PBEsol gives monoclinic Ge1 O16 Si6 Sn1 in #5 ((010)-plane biaxial strain: -2%) an electron effective mass of 0.75 m_e.